Calculations on the band of the rock of CH3 bonded to O (2 modes per cell) at the reacting site after the step N-H* + Hf(MeCp)2Me(OMe) → N-Hf(MeCp)2(OMe)* + CH4 on β-Si$_{3}$N$_{4}$(0001) covered with NH$_{2}$ (6.0 nm⁻²) and NH (6.0 nm⁻²) (in-plane cell area of 1.5 nm²) with PBEsol (remark: not checked against measurements; the product may have lower forms) yield an infrared intensity (per cell, field normal to the surface) of 0.3 km/mol.

Calculations on Si self-diffusion along the Σ9 (221)[1-10] symmetric tilt grain boundary in diamond-cubic Si (charge 0) with DD-PBE0 (remark: not checked against measurements; not relaxed in its magnetic state; a lower path may exist) yield a migration barrier of the Si vacancy (along [1-10]) of 0.52 eV and a migration barrier of the Si vacancy (along [11-4]) of 0.90 eV.

Calculations on a fluorine interstitial defect in hexagonal VSi$_{2}$ (No. 180) with r²SCAN yield a relaxation volume (243-site supercell) of 15.2 Å³, a distance from the defect atom to the nearest Si atom of 1.70 Å and a Bader charge of the F defect atom of -0.97 e.

With transition-state theory with Eckart tunneling on PBE0-D3(BJ)//ωB97X-D3(BJ), we obtain for RuOF$_{4}$ + HCl → RuOClF$_{3}$ + HF (gas-phase protonolysis) (remark: the same calculation in ωB97M-V missed its lab check on rates; part of the path wasn't followed, so the barrier may be higher) a log10 of the rate constant in cm³ molecule⁻¹ s⁻¹ (100 °C, high-pressure limit) of -18.4, a log10 of the rate constant in cm³ molecule⁻¹ s⁻¹ (200 °C, high-pressure limit) of -17.3, a log10 of the rate constant in cm³ molecule⁻¹ s⁻¹ (300 °C, high-pressure limit) of -16.5 and a log10 of the rate constant in cm³ molecule⁻¹ s⁻¹ (400 °C, high-pressure limit) of -15.9.